Calculated properties

## 4H-copper (P63/mmc), uniaxial strain ∥ [11-20]: +0.5%
PET-OMat-S (machine-learned potential) results
energy relative to the unstrained cell: 0.120 meV/atom
uniaxial stress, positive in tension: 0.655 GPa